Calculated properties

When the reaction OH* + HCOOH → O2CH* + H2O on a-SiO2 (4.1 OH/nm²) (1.45 nm² cell) is calculated with r²SCAN+rVV10 (remark: this method missed its lab check on barriers; a higher saddle may lie on the way; an unconfirmed saddle; one patch of a glass that a learned potential made; other bonds change too; the slab has a lower form), the activation barrier relative to the adsorbed state is 0.93 eV and the apparent activation energy relative to the separated reactants is 0.02 eV.
We ran HSE06-D3(BJ)//r²SCAN+rVV10 with a ωB97M-V cluster correction on the etch step (*Si)2(*SiF)Si• + NF3(g) → (*Si)2(*SiF)SiF + NF2(g) (the dangling bond taking F from NF3) on F-Si(100) surface (2×1, 1 F on each dimer atom) (1.18 nm² cell) (remark: r2SCAN+rVV10 missed its lab check on barriers; semilocal DFT tends to lower or remove radicals' barriers) and found that its E_a (from the adsorbed state) is 0.41 eV, its E_TS (relative to separated reactants) is 0.28 eV, its ΔE‡_rev (adsorbed products → TS) is 3.60 eV and its overall reaction barrier, taken as the greatest climb from any state to a later one on the energy profile including desorption is 0.41 eV.